1. Cl on N's site beside Cl on N's site in free-standing monolayer h-BN: dielectric-dependent range-separated hybrid r2SCAN (remark: the same atoms are lower as another defect; an unsure charge correction; a charge is only barely stable; such values missed their lab check) transition level above valence band (-1/-2) 7.63 eV, transition level relative to the vacuum level (-1/-2) -0.21 eV
2. amorphous 3:1:1 indium-gallium-zinc oxide, O atom (bonded to 3 In; 3.66 Å from the defect) at an O vacancy holding one H (charge +1; as H on metal; the missing O was bonded to 3 In and 1 Zn; nearest metals In at 2.1 Å, In at 2.2 Å, Zn at 2.2 Å, In at 2.4 Å and Ga at 2.9 Å): r2SCAN meta-GGA (remark: not checked against measurements; a learned potential made the glass; without the cell's charged background, about 0.2 eV higher per unit of positive charge; with the core hole its sign may differ) initial-state O 1s binding-energy shift (relative to its element's mean in the defect-free film) -0.07 eV, initial-state O 1s binding-energy shift (relative to the same atom without the defect) 0.15 eV
3. adsorbed SiH₂Cl₂ on the Co/Si-terminated (100) surface of CoSi at a cyclopentadienyl precoverage of 1.9 nm⁻², 1.56 nm² cell: RPBE//rev-vdW-DF2 (remark: the same calculation in rev-vdW-DF2 missed its lab check on clean surfaces) adsorption energy (negative if bound) -0.76 eV
4. aqueous cleavage of the Si-O bond of Si(CH₂CH₂CF₃)(CH₃)₂-OSiH₃ (a cluster model of a silylated oxide or low-k film) by water, 3 further explicit waters, in pure water, associative path: LC-ωPBE-D3(BJ)/SMD//B3LYP-D4 (remark: this method missed its lab check) Gibbs energy barrier at 25 °C (largest rise from the reactants or any minimum reached first) 151.9 kJ/mol, log10 of the Eyring rate per bond in s⁻¹ (25 °C, in pure water) -13.8
5. oxygen vacancy with 2 incorporated hydrogen atoms near the interface of amorphous Al₂O₃ on amorphous SiO₂, 0.5 Å into the amorphous SiO2 from interface 1: TASK (remark: one site in one model; includes a wider rearrangement of the stack; the same calculation in HSE06 missed its lab check) transition level above valence band of amorphous Al2O3 (+2/0) 2.07 eV
6. (010) surface of fluorinated β-Ga₂O₃, 11.6 F atoms/nm², ligand transfer F* + B(NMe2)3 → NMe2* + BF(NMe2)2, which hands NMe2 to a top Ga atom (originally bonded to 3 F and 2 O), 1.37 nm² cell: r2SCAN+rVV10 (remark: this method missed its lab check on barriers; a lower path may exist; a more strongly bound state lies off this path; the surface is metastable, as it has a lower form) overall barrier (largest rise from any state to a later one, desorption included) 0.87 eV
7. one Li atom on free-standing pristine graphene, at 2% biaxial tension: r2SCAN+rVV10 (remark: not checked against measurements) barrier to pass through the sheet from where it lands 6.67 eV
8. AlH(N(CH₃)₂) adsorbed on Al-terminated Ni₂Al₃(101̄1): r2SCAN+rVV10//rev-vdW-DF2 (remark: the same calculation in rev-vdW-DF2 missed its lab check) formation energy (against Al(s), CH4(g), NH3(g) and H2(g)) 0.41 eV
9. SiF* on Ir(100), 1.19 nm² cell: rev-vdW-DF2 (remark: lies above a mixture of thinner and denser layers in rev-vdW-DF2) work function (2.5 per nm²) 6.24 eV, mean Bader charge per adsorbate (2.5 per nm²) 0.81 e
10. wurtzite GaN, pair made of substitutional Li on the Ga site and Li in an interstitial position, in its lowest form at each charge: HSE06 hybrid DFT (remark: not checked against measurements) transition level above the valence band top at a hydrostatic volume change of -1.5% (+1/0) 0.236 eV, transition level above the valence band top at a hydrostatic volume change of +1.5% (+1/0) 0.289 eV, transition level above the valence band top at -2% biaxial strain in the (001) plane (+1/0) 0.187 eV, transition level above the valence band top at +2% biaxial strain in the (001) plane (+1/0) 0.207 eV, transition level above the valence band top at -1% strain under uniaxial stress along [100] in the most favourable orientation (+1/0) 0.202 eV, transition level above the valence band top at +1% strain under uniaxial stress along [100] in the most favourable orientation (+1/0) 0.236 eV
11. amorphous In-Ga-Zn oxide (In:Ga:Zn = 1:3:6), Zn atom (bonded to 5 O; 4.00 Å from the defect) at an O vacancy holding one H (charge -1; as H on metal; the missing O was bonded to 1 In, 1 Ga and 2 Zn; nearest metals Zn at 1.5 Å, Ga at 1.7 Å, Zn at 2.0 Å, In at 2.6 Å and Ga at 3.5 Å): LAK on r2SCAN geometries (remark: such values missed their lab check; a learned potential made the glass; metals trap two of the electrons, and in HSE06 such forms are almost never as stable as charge +1) quadrupole coupling C_Q of ⁶⁷Zn 16.7 MHz
12. interstitial B at the Σ11 (113)[11̄0] STGB in CaF2-type NiSi₂, most stable site, one solute atom per 0.72 nm²: r2SCAN meta-GGA Bader charge of the B solute -0.84 e, Voronoi volume of the B solute 11.9 Å³